DFT results

- Mn₂ZrTiO₆ [R3, no. 146], +3.6% isotropic strain within the (0001) plane: DFT-HSE06 (remark: not the ground state) net magnetic moment 1.00 μB per atom
- LiEuGa [P6₃mc, no. 186]: PBE+U net magnetic moment 1.25 μB per atom
- LiReSbBi [I4/mmm]: DFT-PBEsol net magnetic moment 0.04 μB per atom
- Fe [Im3̄m, no. 229], -0.8% isotropic strain within the (001) plane: DFT-PBE net magnetic moment 2.08 μB per atom [measured: unstrained Fe (Im-3m): saturation moment per atom = 2.221 μB]
- Mo₆CoAg [Pm3̄, no. 200], +1.6% isotropic strain within the (001) plane: DFT (LDA) net magnetic moment 0.07 μB per atom
- CuCo6 [Cmcm]: DFT (LDA) net magnetic moment 1.35 μB per atom
- Bi₂MnFeO₆ [P4/mmm, no. 123], pressure: 4 GPa: DFT-PBE net magnetic moment 0.64 μB per atom
- GdOF [Fddd]: PBE+U net magnetic moment 0.00 μB per atom
- LiCrS₂ [C2/m, no. 12]: DFT-PBEsol net magnetic moment 0.00 μB per atom
- HFeSe₂ [P1̄, no. 2]: DFT-PBE net magnetic moment 0.00 μB per atom
- α-MnTe [P63/mmc], +2.4% biaxial strain in the (0001) plane: DFT (LDA) net magnetic moment 0.00 μB per atom
- CoPd [P6̄m2, no. 187]: DFT-PBE net magnetic moment 1.08 μB per atom [measured: CoPd (phase not stated): saturation moment per atom = 1.16 μB]
- CoPd₅Cl₂, 2D form: DFT-HSE06 net magnetic moment 0.62 μB per atom
- Ta₇Cr₃B₈ [P6/mmm, no. 191]: DFT-PBE net magnetic moment 0.00 μB per atom
- Fe₃PtNi₂ [P4/mmm, no. 123]: LDA (VWN) net magnetic moment 1.61 μB per atom
- VNbO4 [Cmmm], +2% biaxial strain in the (010) plane: DFT-PBEsol net magnetic moment 0.31 μB per atom
- 3R-CrCuO₂, pressure: 10 GPa: vdW-DF-cx net magnetic moment 0.75 μB per atom
- CoAg₂Cu [P2/m, no. 10]: revPBE net magnetic moment 0.40 μB per atom
- BaMnCu₂ [P4/mmm, no. 123]: DFT-PBEsol net magnetic moment 0.99 μB per atom
- Co₄Al₃Si [R3, no. 146], +1.6% isotropic strain within the (0001) plane: DFT-r2SCAN net magnetic moment 0.35 μB per atom
- BaCaV₂O₆ [Cmcm, no. 63]: DFT-r2SCAN net magnetic moment 0.00 μB per atom
- Ni₂Si [Fm3̄m, no. 225], cell parameters taken from Pd₂Si: DFT-PBEsol net magnetic moment 0.00 μB per atom
- HfV [P6̄m2, no. 187]: DFT-PBEsol net magnetic moment 0.54 μB per atom
- LaFeAl₂O₆ [I4̄2m, no. 121]: DFT-r2SCAN (remark: not the ground state) net magnetic moment 0.50 μB per atom
- TiVO₄ [Pmc2₁, no. 26]: DFT-PBE net magnetic moment 0.17 μB per atom
- BaSrRu₂O₆ [Imm2, no. 44], uniaxial strain ∥ [010]: +3%, transverse dimensions constant: AM05 net magnetic moment 0.24 μB per atom
- ReCl₆ [R3̄, no. 148]: r2SCAN+rVV10 net magnetic moment 0.14 μB per atom
- TlMnBO₃ [P6₃/mmc, no. 194]: PBE+U net magnetic moment 0.00 μB per atom
- MnCl₂ [R3̄m, no. 166], cell parameters taken from NiCl₂: rev-vdW-DF2 net magnetic moment 1.67 μB per atom
- BiMn₂SbO₆ [R3, no. 146]: DFT (LDA) net magnetic moment 0.80 μB per atom
- VAl₃O₆ [R3, no. 146], +2% isotropic strain within the (0001) plane: DFT-PBE net magnetic moment 0.20 μB per atom
- CaLi₉Co₂ [P6/mmm, no. 191]: DFT-PBEsol net magnetic moment 0.24 μB per atom